Computed values

When C7H5N3S2 (No. 1) is calculated with r²SCAN, the formation energy per atom is 0.2 eV per atom.
We ran r²SCAN on LiCsAs2O6 (No. 5) and found that its magnetic moment per atom is 0.0 μB per atom.
We ran r²SCAN on Ir4Mn2LaSi2 (No. 139) and found that its volume per atom is 16 Å3/atom.
We ran PBEsol+DMFT at 600 K, paramagnetic on ThMn2BaO6 (No. 123) (double counting: following, kelvin: 600) and found that its DMFT gap in the paramagnetic phase is 0.0 eV, its maximum persistent local magnetic moment along one axis in the paramagnetic state (DMFT) is 3.8 μB and its largest equal-time local moment along one axis in DMFT is 3.97 μB.
When TbAu3Cd3 (Fmm2) is calculated with r²SCAN, the formation energy per atom is -0.5 eV per atom.
We ran r²SCAN on TiVNi2Si2 (P21/m) and found that its volume per atom is 13 Å3/atom.
We ran r²SCAN on Ti7Be3N9 (No. 156) and found that its formation energy per atom is -1.7 eV per atom.
When TlNaO2 (No. 166) is calculated with GGA-PBE, the formation energy per atom is -1.0 eV per atom.